DFT results

Calculations on SrZrO3 perovskite containing 1 strontium vacancy and 1 oxygen vacancy per 8 formula units (lowest arrangement found, stress-free, space group Pm, pseudocubic axes a ≤ b ≤ c, single domain at 0 K and fixed strain) with DFT-LDA (remark: the same calculation in r2SCAN+rVV10 missed its lab check) yield a lowest principal static dielectric constant of 24.5, a middle eigenvalue of ε_static of 29.1 and a maximum static dielectric eigenvalue ε_max of 29.9.